* hydrogen-passivated Ge(100)-2×1 surface with one hydrogen atom on each dimer atom, etch step (*Ge)GeF3 → *GeF + GeF2(g) (GeF2 leaving; once the site has reacted with 2 HF), 1.28 nm² supercell: transition-state theory on rev-vdW-DF2//r2SCAN+rVV10 (remark: r2SCAN+rVV10 missed its lab check on barriers; the products lie above the transition state) log (base 10) of the elementary rate constant for barrier crossing, in 1/s, at a temperature of 25 °C 1.0, log (base 10) of the elementary rate constant for barrier crossing, in 1/s, at a temperature of 250 °C 6.4, log (base 10) of the elementary rate constant for barrier crossing, in 1/s, at a temperature of 600 °C 9.2
* gas-phase abstraction reaction of Br atoms with Al(C2H5)3 to give Al(C2H4)(C2H5)2 and HBr: PW6B95-D3(BJ)//ωB97X-D3(BJ) (remark: the same calculation in ωB97M-V missed its lab check on activation energies; the saddle lies below the separated products) enthalpy of activation at 298 K (doublet pathway, from separated reactants) -26.0 kJ/mol
* cubic diamond (carbon), substitutional Cr impurity (CrC), charge -1, spin 1/2, about D2d symmetry, nucleus: C with 4 C at 1.54 to 1.56 Å, 2.95 Å from the atom with the most spin, mean of 8 alike: DD-PBE0 on HSE06 geometries isotropic ¹³C hyperfine coupling constant -1.44 MHz, ¹³C anisotropic hyperfine parameter b (A∥ = a + 2b) 0.77 MHz, local spin population from Voronoi analysis -0.001 electrons
* c-elemental silicon, Bi–vacancy pair (E center) (VSi–BiSi), charge -1, spin 1, about C3v symmetry, nucleus: Si with 3 Si at 2.34 to 2.36 Å, with the most spin, mean of 3 alike: HSE06 (remark: the isotropic part lacks core polarization) isotropic hyperfine interaction with the ²⁹Si nucleus -168 MHz, ²⁹Si anisotropic HFCC A_aniso (A∥ = A_iso + 2A_aniso) -18.6 MHz
* monoclinic HfO2 in P21/c, Mg on Hf's site next to interstitial Cu, charge +2, spin 1/2, about C1 symmetry, nucleus: Hf with 7 O at 2.03 to 2.26 Å, 2.12 Å from the atom with the most spin: HSE06 (remark: hardly checked against measurements for such a metal; the isotropic part lacks core polarization) smallest-magnitude principal value of the ¹⁷⁷Hf hyperfine tensor -19.6 MHz, ¹⁷⁷Hf principal hyperfine coupling constant (middle by magnitude) -20.6 MHz, ¹⁷⁷Hf principal hyperfine coupling constant (largest in magnitude) -22.1 MHz
* a-In–Ga–Zn–O with cation ratio In:Ga:Zn = 3:1:1, O atom (bonded to 4 In at 2.12 to 2.37 Å), quenched sample no. 7, free of defects: r²SCAN (remark: such values missed their lab check; a learned potential made the glass) C_Q (e²qQ/h) of ¹⁷O -2.14 MHz, quadrupolar asymmetry parameter ηQ 0.73
* a-In–Ga–Zn–O with cation ratio In:Ga:Zn = 5:1:3, In atom (bonded to 5 O; 2.84 Å from the defect) at an O vacancy holding one H (charge +1; as H on metal; the missing O was bonded to 3 In and 1 Zn; nearest metals Zn at 1.9 Å, In at 2.1 Å, In at 2.2 Å, In at 2.8 Å and Zn at 3.0 Å): LAK on r2SCAN geometries (remark: such values missed their lab check, which had only other elements; a learned potential made the glass) quadrupole coupling constant C_Q of ¹¹⁵In -330 MHz
* m-Hf0.5Zr0.5O2 (111) slab in vacuum (P21/c, 6 cation layers), Hf–Zr alternating planes, no adsorbates, 2 La_Hf + 1 V_O / 49 Å², dopants in the outermost cation layer: r2SCAN+rVV10 (remark: this method missed its lab check) dopant segregation energy (mid-film reference, negative when segregation is favored) -1.625 eV per La
* glassy SrTiO3, reaction Ti-O + H2 → Ti-H + H-O of one molecule with one Ti-O bond, single site picked for low TS energy, d(Ti–O) = 1.98 Å, attacked Ti coordination 5 O, leaving O coordination 3 Ti + 1 Sr, angles to the bond at that O = 96°, 107°, 156°: transition-state theory on r2SCAN+rVV10 (remark: not checked against measurements; a learned potential made the glass; other bonds change too; the search is unsure in glasses with a metal; reducing the cations instead may be far more favourable; includes the molecule's move from another atom, where it may react more easily; the attacked bond doesn't fully break; no tunnelling or back reaction) log10 rate coefficient (s⁻¹, molecule already at the bond, 400 °C) 10.0, log10 rate coefficient (s⁻¹, molecule already at the bond, 900 °C) 11.1
* aqueous species Ge(OGeH3)(GeH3)2–GeH3, prior to attack on the bond marked by the dash: ωB97M-V/SMD//B3LYP-D4 Wiberg bond index of the Ge–Ge bond to the leaving group 0.95, IAO net charge q(Ge) of the central atom 0.45 e, IAO partial charge of the leaving germanium atom 0.25 e, E(HOMO) -8.904 eV, E(LUMO) (may correspond to a diffuse state) 1.010 eV
* reaction Ni(dmap)2* → Ni(dmap)* + dmap* on Al-terminated NiAl(100), dmap: 1-dimethylamino-2-propoxide: rev-vdW-DF2 Ni-O bond length in the transition state (breaking bond) 3.02 Å, magnitude of the imaginary vibrational wavenumber at the saddle point, slab kept rigid 102 1/cm, net Bader charge of the adsorbate at the transition state -3.15 e, change in forward activation energy on including zero-point energy -0.02 eV
* ligand substitution [Ce(H2O)8]³⁺ + C2O4²⁻ → [Ce(C2O4)(H2O)7]⁺ + H2O in water, ligand, in any protonation state: oxalate: ωB97M-V/C-PCM//B3LYP-D4 with no outer waters (remark: the same calculation in ωB97M-V/SMD missed its lab check) log10 of the complex formation constant at 25 °C 26.7
* the reaction SiH3CH3* → SiH2CH3* + H* on Si-terminated tetragonal MoSi2(112) precovered with 1.8 C6H6 per nm², 1.65 nm² cell: rev-vdW-DF2 Si-H bond length in the transition state (breaking bond) 1.71 Å, magnitude of the imaginary vibrational wavenumber at the saddle point, slab kept rigid 258 1/cm, net Bader charge of the adsorbate at the transition state -0.29 e, change in forward activation energy on including zero-point energy -0.06 eV
* an extra Na atom in amorphous HfAl2O5, charge +1, Fermi level at mid-gap, mean over cells' lowest sites: r2SCAN+rVV10 on r2SCAN geometries (remark: not checked against measurements; a learned potential made the glass; the glass settled further in some cells) solution energy relative to bulk Na -1.83 eV, solution energy relative to an isolated Na atom -2.96 eV
* reaction Co(CH2CHCH2)(CO)3(g) + 2 SiH3N(CH3)2(g) → CoSi2(s) + CH3CHCH2(g) + 2 CH3NCH2(g) + 3 CO(g) + 7/2 H2(g): rev-vdW-DF2 (remark: this method missed its lab check, putting depositions too far uphill) electronic energy of reaction 3.21 eV, reaction free energy ΔG(T = 200 °C, pi = 1 bar for each gas) -1.40 eV, reaction free energy ΔG(T = 300 °C, pi = 1 bar for each gas) -2.25 eV, reaction free energy ΔG(T = 400 °C, pi = 1 bar for each gas) -3.09 eV
* GaSb (gallium(III) antimonide) in F-43m, no. 216, under equibiaxial tensile strain in the (110) plane, relaxed along the normal: PBEsol in-plane Cauchy stress (σ1 + σ2)/2 under 12% biaxial strain 8.03 GPa, in-plane Cauchy stress (σ1 + σ2)/2 under 14% biaxial strain 8.40 GPa, in-plane Cauchy stress (σ1 + σ2)/2 under 16% biaxial strain 8.23 GPa
* rutile tin(IV) oxide, Sn-site Os (OsSn), charge +1, spin 3/2, about D2h symmetry, nucleus: Sn with 6 O at 2.05 to 2.13 Å, 3.74 Å from the atom with the most spin, mean of 4 alike: DD-PBE0 on HSE06 geometries (remark: the isotropic part lacks core polarization) a_iso(¹¹⁹Sn) -21.0 MHz, A_dip(¹¹⁹Sn) (A∥ = A_iso + 2A_dip) -1.55 MHz
* reaction MoO2Br2* + B* → MoO2Br* + BBr* on Mo(110) precovered with 23.2 B per nm², 1.12 nm² surface supercell: rev-vdW-DF2 (remark: this method missed its lab check on clean surfaces' barriers; a ligand has nearly left the adsorbed molecule) transition-state energy relative to the separately adsorbed reactants 0.78 eV
* the second transition state in the aqueous cleavage of the Si-Si bond of SiF3-SiH(SiH3)2 (a cluster model of silicon) by HF, 3 further explicit waters, etchant at 1 mol/L, associative path; at this point: Si-Si breaks: B3LYP-D4/C-PCM Si-Si bond distance (bond to the leaving group) 3.302 Å, absolute value of the imaginary frequency 84 1/cm
* ordered In0.25Al0.75P in P-43m, no. 215, Ar at an interstitial site (Ar_i), alloy with an ordered atomic arrangement: HSE06 shortest Ar–Al bond length, q = +2 2.47 Å, shortest Ar–Al bond length, q = 0 2.55 Å
* wurtzite GaN in P63mc, Sc on Ga's site next to a vacancy of Ga, charge -2, spin 1/2, about C1 symmetry: PBEsol on HSE06 geometries total net spin on gallium atoms 0.01 electrons, total net spin on nitrogen atoms 0.99 electrons, total net spin on scandium atoms 0.00 electrons
* a single Zn adatom on Rh(111): PBEsol (remark: the same calculation in r2SCAN+rVV10 missed its lab check on barriers) minimum activation energy for surface diffusion by hopping 0.112 eV
* a shorted capacitor of polar (Pca21) Hf0.5Zr0.5O2 (001) between Ti-ended TiN(111) electrodes, 8 cation planes thick, ordered alloy, at +1% biaxial strain, rock-salt TiN strained to fit the film, abrupt single-domain model, polarization counted from cubic fluorite: LDA on r2SCAN+rVV10 geometries (remark: not checked against measurements) out-of-plane E-field in the film (negative if depolarizing) -0.2 MV/cm
* (2×1)-reconstructed Si0.5Ge0.5(100) with each dimer atom capped by a single Cl, C atom (in C8H24HfN4; bonded to 3 H and N; C-N 1.48 Å; one of 2 alike) of reacted Hf(NMe2)4 (turned into C8H24ClHfN4 (with Cl from the slab, on Si)), 0.82 nm⁻² coverage: r2SCAN ΔSCF on r2SCAN+rVV10 geometries (remark: not checked against measurements; one random arrangement of the alloy; other products may be lower) C 1s binding-energy shift relative to gas-phase Hf(NMe2)4 (C bonded to 3 H and N), averaged over 8 atoms of this kind -0.34 eV, ground-state (initial-state) contribution to the C 1s binding-energy shift relative to C bonded to 3 H and N in gaseous Hf(NMe2)4, averaged over 8 such atoms 1.47 eV, final-state part of the C 1s binding-energy shift vs. the mean of 8 C atoms bonded to 3 H and N in gas-phase Hf(NMe2)4 -1.81 eV
* aqueous complexation reaction [TiO(H2O)5]2+ + C9H7NO = [TiO(C9H7NO)(H2O)4]2+ + H2O, ligand, in any protonation state: 8-hydroxyquinolinate: LC-ωPBE-D3(BJ)/SMD//B3LYP-D4 with no outer waters (remark: not checked against measurements, and ωB97M-V/SMD's mean absolute error on binding constants is 9.3 log units) logarithm of the equilibrium constant (log_10 K) at 25 °C 4.1
* near-interface V_Si at Al2O3/4H-SiC(0001), in 4H-SiC at a depth of 4.0 Å from its C-face (000-1) interface with Al2O3 (no. 2), 4 C in the site's first shell: HSE06 (remark: one site in one model; a metastable level; the defect moves or rebonds away from this site; this method missed its lab check) trap energy ET − EV for the +2/+1 transition, with EV of 4H-SiC 1.36 eV, depth of the +2/+1 charge transition level below the conduction band edge of 4H-SiC 1.77 eV, thermodynamic charge-state transition energy (+2/+1) measured from the valence band top of amorphous Al2O3 3.89 eV, separation between the amorphous Al2O3 conduction-band edge and the +2/+1 trap level, EC − Et 1.55 eV
* SiBrCH3* → SiCH3* + Br* on the Si-terminated Mo5Si3(110) surface: rev-vdW-DF2 (remark: this method missed its lab check) activation energy from the adsorbed reactant 0.49 eV
* TiSi (titanium monosilicide) in Pnma, no. 62, dissolved W, chemical potentials bounded by the elemental phases or spontaneous vacancy formation, competing compounds not considered: r²SCAN (remark: this method missed its lab check) Ti-rich equilibrium activation enthalpy of diffusion via V_Ti, with its most stable site as the zero of energy 7.26 eV, activation energy for Ti-vacancy-mediated diffusion at equilibrium under Si-rich conditions, referenced to the most stable site 5.65 eV
* baddeleyite (zirconium(IV) oxide), vacancy–Ti defect pair (VO–TiZr), charge 0, spin 1, on the O site with 3 Zr at a mean 2.09 Å, about C1 symmetry, nucleus: O with 3 Zr at 2.06 to 2.12 Å, 3.67 Å from the atom with the most spin: DD-PBE0 on HSE06 geometries ¹⁷O Fermi contact term -3.01 MHz, ¹⁷O anisotropic HFCC A_aniso (A∥ = A_iso + 2A_aniso) -1.20 MHz, ¹⁷O CQ 0.74 MHz, local spin population from Voronoi analysis 0.033 electrons
* freestanding (001)-oriented ZrO2 thin film 6 cation layers thick, cut from the ferroelectric orthorhombic Pca2_1 phase, polar axis c, 1×2 cell, 2 OH⁻ on the positive face and 2 H⁺ on the negative face, doped with 1 Hf for Zr per 53 Å² cell, dopants in the middle layers: r2SCAN+rVV10 (remark: not checked against measurements) average effective coordination number of Hf 6.6, mean hafnium bond length ⟨d⟩ 2.121 Å, ⟨q_Bader⟩ of Hf 2.65 e, bond-vector change averaged over bonds far from the dopants 0.00 Å
* reaction ScCp2Cl(g) + SiH3CH3(g) → ScSi(s) + 29/14 CpH(g) + 9/14 CH4(g) + HCl(g): RPBE//rev-vdW-DF2 (remark: this method missed its lab check, putting depositions too far uphill) electronic energy of reaction 2.38 eV, reaction free energy ΔG(T = 200 °C, pi = 1 bar for each gas) 1.35 eV, reaction free energy ΔG(T = 300 °C, pi = 1 bar for each gas) 1.13 eV, reaction free energy ΔG(T = 400 °C, pi = 1 bar for each gas) 0.92 eV
* perovskite KTaO3 with 2 Na for K in 8 formula units, one quasi-random cell, stress-free, space group P4/mmm, pseudocubic axes a ≤ b ≤ c: r2SCAN+rVV10 (remark: this method missed its lab check; its symmetry isn't settled; its force constants are noisier than usual; the soft mode is very sensitive to the pseudopotentials) polar soft-mode frequency ωSM along a 52 1/cm, frequency of the soft mode polarized along b 52 1/cm, frequency of the c-polarised soft phonon -9 1/cm, soft-mode fraction of the ionic dielectric constant along a 0.80, soft-mode fraction of the ionic dielectric constant along b 0.80, relative contribution of the soft mode to the lattice dielectric constant along c 1